Calculated properties

We ran HSE06 on r2SCAN geometries on a Zn atom (bonded to 4 O; 3.72 Å from the defect) at an O vacancy holding two H (charge +2; as one H on metal and a hydroxyl; the missing O was bonded to 1 In, 1 Ga and 1 Zn; nearest metals Zn at 1.9 Å, Ga at 2.1 Å, In at 2.9 Å, Ga at 3.3 Å and Ga at 3.3 Å) in amorphous mixed oxide of indium, gallium and zinc in the atomic proportions 1:2:1 (remark: such values missed their lab check; a learned potential made the glass) and found that its ⁶⁷Zn quadrupole coupling constant (C_Q) is 44.2 MHz.
When a Ga atom (bonded to 4 O; 2.98 Å from the defect) at interstitial H (charge -1; as a hydroxyl; nearest metals Zn at 2.3 Å, Zn at 2.3 Å, Zn at 2.6 Å, Zn at 2.7 Å and In at 2.8 Å) in amorphous mixed oxide of indium, gallium and zinc in the atomic proportions 1:3:6 is calculated with DFT-r2SCAN (remark: not checked against measurements; a learned potential made the glass; metals trap two of the electrons, and in HSE06 such forms are almost never as stable as charge +1; without the cell's charged background, about 0.2 eV higher per unit of positive charge; with the core hole its sign may differ), the initial-state gallium 1s core-electron binding energy minus its mean value in the film without defects is 0.11 eV and the Ga 1s binding energy shift in the initial-state approximation, relative to the same atom without the defect is 0.08 eV.
When a defect pair of a missing aluminum atom and an oxygen interstitial defect in Al8Mo3 (space group C2/m, No. 12) (vacancy on the 4i Al site whose nearest neighbor is Al at 2.68 Å, cell with β = 101°) is calculated with RPBE (remark: not checked against measurements), the formation energy above that of the most favorable O site, at the Al-rich extreme where the formation energy of a native defect falls to zero is 2.88 eV, the formation energy above that of the most favorable O site, at the Mo-rich extreme where the formation energy of a native defect falls to zero is 0.49 eV and the ΔEf relative to the most stable O site (midpoint chemical potentials) is 1.25 eV.
When the gas-phase silylation InF3 + SiHCl3 → In(SiCl3)F2 + HF is calculated with transition-state theory with Eckart tunneling on PW6B95-D3(BJ)//ωB97X-D3(BJ) (remark: not checked against measurements), the log₁₀[k∞(100 °C)/(cm³ molec⁻¹ s⁻¹)] is -25.8, the log₁₀[k∞(200 °C)/(cm³ molec⁻¹ s⁻¹)] is -23.4, the log₁₀[k∞(300 °C)/(cm³ molec⁻¹ s⁻¹)] is -21.8 and the log₁₀[k∞(400 °C)/(cm³ molec⁻¹ s⁻¹)] is -20.7.
When the reaction O-Ni(C5H5)* + HCOOH → O-Ni(O2CH)* + CpH (co-reactant's ligand exchange; following O-H* + NiCp2 → O-Ni(C5H5)* + CpH; the grafted Ni is bonded to one O of the surface) on low-cristobalite SiO2(101) with 4.9 single silanol groups per square nanometre (1.63 nm² cell) is calculated with transition-state theory on rev-vdW-DF2//r2SCAN+rVV10 (remark: r2SCAN+rVV10 missed its lab check on barriers; a barrierless path may exist; a higher saddle may lie on the way; a spin crossing wasn't calculated; the products lie above the transition state), the log₁₀ of the first-order rate constant for reaction from the adsorbed state, in s⁻¹, at 300 °C is 7.8 and the log₁₀ of the first-order rate constant for reaction from the adsorbed state, in s⁻¹, at 400 °C is 8.4.
When a defect pair of substitutional carbon on the nitrogen site and substitutional beryllium on the boron site in zinc-blende boron nitride (charge -1, spin 1/2, about C3v symmetry, nucleus: Be with 3 N at 1.63 Å and 1 C at 1.82 Å, part of the defect, 1.82 Å from the atom with the most spin) is calculated with PBEsol on HSE06 geometries, the isotropic ⁹Be HFCC a_iso is -10.4 MHz, the dipolar hyperfine coupling constant T of ⁹Be (A∥ = a_iso + 2T) is -4.13 MHz, the CQ(⁹Be) is 1.02 MHz and the integrated spin magnetization in the atom's Voronoi volume is 0.135 electrons.
When a defect pair of a hydrogen interstitial defect and substitutional nitrogen on the phosphorus site in cubic gallium phosphide (charge -1, C2v symmetry, local vibrational mode: the 4th highest of 6) is calculated with DFT-r2SCAN (remark: the cell may be too small), the proportion of the vibrational mode's kinetic energy localised on the nitrogen of the defect is 0.91, the higher of the kinetic energy distribution (KED) fractions for the 2 gallium atoms 2.00 Å from the defect's nitrogen is 0.03, the squared amplitude of the normalised mass-weighted eigenvector on a Ga atom 2.00 Å from the defect N, smaller of 2 such values is 0.03 and the angle of the mode eigenvector to a ⟨110⟩ axis at the defect's nitrogen atom is 0 degrees.
When Ti on Si's site near the interface of SiO2 on the polar faces of 4H-SiC (1.3 Å into the 4H-SiC from interface 2, the C face, (000-1), of 4H-SiC against SiO2, at a site bonded to 4 C) is calculated with DFT-HSE06 (remark: one site in one model; one charge is only metastable; includes a wider rearrangement of the stack; not converged with the cell's size; its depth differs with its charge), the Et − Ev (-2/-3), 4H-SiC is 4.35 eV, the energy of the 4H-SiC CBM above the -2/-3 transition level is -1.21 eV, the defect level (-2/-3) above EV of a-SiO2 is 6.71 eV and the depth of the (-2/-3) defect level below the conduction band edge of amorphous SiO2 is 0.76 eV.
We ran PBEsol on HSE06 geometries on substitutional palladium on the gallium site in wurtzite gallium nitride (charge +1, spin 1, about C3v symmetry, nucleus: Ga with 4 N at 1.94 to 1.99 Å, 5.14 Å from the atom with the most spin) and found that its nuclear quadrupole coupling constant (NQCC) of gallium-69 is 9.08 MHz and its integrated spin magnetization in the atom's Voronoi volume is 0.000 electrons.
When a wurtzite-phase Ga0.67Sc0.33N (0001) layer between two grounded C-terminated TiC (111) contacts (8 cation planes thick, ordered alloy with zigzag chains of the rarer cation, rock-salt TiC strained to fit the film, single domain) is calculated with PBEsol on r2SCAN+rVV10 geometries (remark: the same calculation in r2SCAN+rVV10 missed its lab check; the electrode is strained by up to 6.3%; an electrode reconstructed; an interface reacted; includes any change in the interface's bonding), the electron barrier with polarization pointing away from the electrode minus that with it pointing toward the electrode is -0.13 eV.
We ran DFT-PBEsol on Ag at the Σ = 5 (210)[001] symmetric tilt grain boundary in bcc W (1.11 solute atoms per nm²) (remark: the same calculation in r2SCAN missed its lab check) and found that its lowest segregation energy E_seg,min with respect to the most stable solute site in bulk W (negative if bound) is -1.32 eV.
When the aqueous cleavage of the Si-N bond of SiF3-N(SiH3)2 (a cluster model of silicon nitride) by H3PO4 (1 further explicit water, etchant at 1 mol/L, associative path) is calculated with ωB97M-V/C-PCM//B3LYP-D4 (remark: this method missed its lab check; ωB97M-V's Si-N barriers are far below those from measured etch rates), the Gibbs free energy barrier at 25 °C (largest rise from the reactants or any preceding minimum) is 47.1 kJ/mol and the log10 of the Eyring rate constant per bond (s⁻¹) at 25 °C and 1 M etchant is 4.5.
We ran r2SCAN+rVV10 on a silicon interstitial defect in zinc-blende cadmium telluride (remark: the guest may have taken a host atom's site) and found that its Bader charge of the Si atom in charge state +4 is 0.83 e.
We ran rev-vdW-DF2//r2SCAN+rVV10 on the reaction 1/2 F2(g) → F(surface) on initially clean Rh(111) after adsorption of 1.3 F atoms per nm² (0.75 nm² cell) (remark: r2SCAN+rVV10 missed its lab check; its electronic state is in doubt; r2SCAN+rVV10's magnetism here may be an artefact) and found that its cumulative average reaction energy up to this coverage, starting from zero is -2.58 eV.
We ran DFT-r2SCAN on an O-vacancy defect near the HfO2(100) (orthorhombic)/SiO2 (amorphous) interface (3.0 Å into the amorphous SiO2 from interface 1, at a site bonded to 2 Si) (remark: one site in one model; the same calculation in HSE06 missed its lab check) and found that its effective U for charge state +1 is -0.70 eV.
We ran HSE06-D3(BJ)//r2SCAN+rVV10 on the reaction N-Zr(NEtMe)3* + NH3 + NH3 → N-Zr(NH2)(NEtMe)2* + HNEtMe + NH3 (co-reactant's ligand exchange; following N-H* + Zr(NEtMe)4 → N-Zr(NEtMe)3* + HNEtMe; the grafted Zr is bonded to one NH and one NH2 of the surface) on β-Si3N4(0001) with 6.0 NH2 and 6.0 NH per nm² (1.50 nm² cell) and found that its slab LUMO energy relative to vacuum after the reaction step (any gaseous product removed) is -0.78 eV.